Computed values

Crystal & Case & Theory & Remark & Core-level Zr 3d5/2 binding-energy shift (relative to the substrate's own line) [eV] \\
\hline
hydroxyl-covered monoclinic ZrO$_2$(001) with a bridging OH density of 7.5 × 10¹⁴ cm⁻² & Zr atom (in C9H17N2Zr; bonded to 2 N and 5 C, and to 3 O of the surface) of the adsorbed product of the step O-H* + ZrCp(NMe2)3 → O-Zr(C5H5)(NMe2)2* + HNMe2, surface coverage 0.93 nm⁻² & HSE06 ΔSCF on r2SCAN+rVV10 geometries & its lab check passed, but had no case like this; the product may have lower forms; less sure for a transition metal in a compound & -0.67 \\